Within HSE06 on r²SCAN geometries, an O atom (bonded to 3 Ga; 3.50 Å from the defect) at interstitial H (charge +1; as a hydroxyl; nearest metals Ga at 2.4 Å, Zn at 2.6 Å, Ga at 2.6 Å, Zn at 3.1 Å and Ga at 3.1 Å) in amorphous Ga-Zn oxide (Ga:Zn = 5:1) (remark: such values missed their lab check; a learned potential made the glass; includes a lasting rearrangement of the glass) is found to have a ¹⁷O QCC (C_Q) of 6.04 MHz.

An O atom (bonded to 1 In and 2 Ga at 1.85 to 2.14 Å) in amorphous InGaZnO_x (In/Ga/Zn molar ratio 1/4/1) (defect-free, melt-quenched sample 7) was studied in HSE06 on r²SCAN geometries (remark: such values missed their lab check; a learned potential made the glass), where its ¹⁷O QCC (C_Q) equals 5.49 MHz.

An O atom (bonded to 3 Ga; 2.96 Å from the defect) at an O vacancy holding one H (charge +1; as H on metal; the missing O was bonded to 3 Ga; nearest metals Ga at 1.7 Å, Ga at 1.9 Å, Ga at 2.3 Å, Ga at 3.0 Å and Ga at 3.7 Å) in Ga2O3 in the amorphous state was studied in DFT (r2SCAN) (remark: such values missed their lab check; a learned potential made the glass), where its ¹⁷O QCC (C_Q) equals 6.34 MHz and its quadrupolar asymmetry parameter ηQ equals 0.32.

Within LAK on r²SCAN geometries, an O atom (bonded to 2 In and 2 Zn; 3.46 Å from the defect) at an O vacancy (charge +2; the missing O was bonded to 2 In and 2 Zn; nearest metals In at 2.0 Å, In at 2.2 Å, Zn at 2.6 Å, Zn at 2.9 Å and Zn at 3.1 Å) in amorphous In-Ga-Zn oxide (In:Ga:Zn = 3:1:1) (remark: such values missed their lab check; a learned potential made the glass; includes a lasting rearrangement of the glass) is found to have a ¹⁷O QCC (C_Q) of -1.97 MHz.

Within DFT (r2SCAN), an O atom (bonded to 3 In and 1 Zn; 3.27 Å from the defect) at interstitial H (charge -1; as a hydroxyl; nearest metals Zn at 2.5 Å, Zn at 2.6 Å, In at 2.7 Å, In at 2.8 Å and In at 2.9 Å) in amorphous ternary oxide containing indium and zinc in a mole ratio of 2 to 1 (remark: such values missed their lab check; a learned potential made the glass; metals trap two of the electrons, and in HSE06 such forms are almost never as stable as charge +1; includes a lasting rearrangement of the glass; the sign means little, as η is near 1) is found to have a ¹⁷O QCC (C_Q) of -1.65 MHz and a quadrupolar asymmetry parameter ηQ of 0.96.

Within HSE06 on r²SCAN geometries, an O atom (bonded to 1 Ga and 2 Zn; 3.75 Å from the defect) at an O vacancy holding two H (charge +2; as one H on metal and a hydroxyl; the missing O was bonded to 3 In and 1 Ga; nearest metals In at 2.1 Å, In at 2.2 Å, Ga at 2.4 Å, In at 2.4 Å and Ga at 3.7 Å) in amorphous InGaZnO_x (In/Ga/Zn molar ratio 3/2/1) (remark: such values missed their lab check; a learned potential made the glass) is found to have a ¹⁷O QCC (C_Q) of 5.62 MHz.

Within DFT (r2SCAN), an O atom (bonded to 2 In and 2 Ga; 3.58 Å from the defect) at interstitial H (charge +1; as a hydroxyl; nearest metals Ga at 2.3 Å, In at 2.4 Å, Ga at 2.5 Å, In at 2.7 Å and Ga at 2.8 Å) in amorphous ternary oxide containing indium and gallium in a mole ratio of 1 to 5 (remark: such values missed their lab check; a learned potential made the glass) is found to have a ¹⁷O QCC (C_Q) of -2.57 MHz and a quadrupolar asymmetry parameter ηQ of 0.71.

An O atom (bonded to 1 In and 2 Ga at 1.86 to 2.15 Å) (the lower in coupling of 2 such) in amorphous ternary oxide containing indium and gallium in a mole ratio of 1 to 1 (defect-free, melt-quenched sample 6) was studied in HSE06 on r²SCAN geometries (remark: such values missed their lab check; a learned potential made the glass), where its ¹⁷O QCC (C_Q) equals 4.51 MHz.